{"formula": "monoclinic ordered Ge0.5Si0.5O2", "sg": "Cc", "case": "-1.6% biaxial strain in the (001) plane", "xc": "revPBE", "strain energy [meV per atom]": 1.936, "⟨σ_∥⟩ (tension positive) [GPa]": -1.241}